First-principles data

At the DFT (r2SCAN) level, an interstitial H2 molecule in amorphous InGaZnO4 (cooled at 270 K/ps) (mean over sites beside voids) (remark: a learned potential made the glass; not checked against measurements) shows an E_mig of the lowest-barrier single jump of H₂ at q = 0 of 0.69 eV and a lowest one-step dissociation barrier of H₂ to M–H and O–H (charge 0) of 0.47 eV.